Simulation summary

Calculations on an In atom (bonded to 6 O; 2.49 Å from the defect) at interstitial H (charge +1; as a hydroxyl; nearest metals Ga at 2.3 Å, In at 2.5 Å, Zn at 2.5 Å, In at 2.8 Å and In at 3.4 Å) in amorphous-phase InGaZnO4 with HSE06 on r2SCAN geometries (remark: such values missed their lab check, which had only other elements; a learned potential made the glass; includes a lasting rearrangement of the glass; the sign means little, as η is near 1) yield a ¹¹⁵In quadrupole coupling C_Q (eQV_zz/h) of 250 MHz.
With HSE06 ΔSCF on r2SCAN geometries, we obtain for a Ga atom (with a share of the trapped electrons; neighbours O at 1.84, 1.88 and 1.91 Å; nearest metal In at 2.86 Å; 1.61 Å from the defect) at an O vacancy with one H 2.7 Å away (charge -1; as H on metal; the missing O was bonded to 3 In; the metals nearest to the vacant site are Ga at 1.6 Å, In at 2.1 Å, In at 2.1 Å, In at 2.2 Å and In at 3.9 Å) in amorphous multicomponent oxide with In, Ga and Zn cations in a mole ratio of 10:1:1 (remark: not checked against measurements; a learned potential made the glass; it may ionize in a larger cell; metals trap two of the electrons, and in HSE06 such forms are almost never as stable as charge +1; without the cell's charged background, about 0.2 eV higher per unit of positive charge) a Ga 2p chemical shift in binding energy, referenced to the average of all Ga sites in the defect-free film of -0.39 eV.
With rev-vdW-DF2, we obtain for the reaction Ru(C6H6)(tmm)* → Ru(tmm)* + C6H6* on Ru(0001) precovered with 7.5 NH per nm² (1.59 nm² cell, tmm: trimethylenemethane) (remark: this method missed its lab check on clean surfaces' barriers; the layer has a lower arrangement that the search missed; the path may rise further; only an estimate, as no saddle converged) an activation barrier relative to the adsorbed reactant of 1.04 eV.
With ωB97M-V//ωB97X-D3(BJ), we obtain for the gas-phase dissociation CoCp(C2Me2)(CO)⁻ (rearranged) → CoCp(C2Me2)⁻ + CO (C2Me2: 2-butyne) (remark: not checked against measurements; the double hybrid and the other functionals disagree) a D(0 K) of 0.88 eV.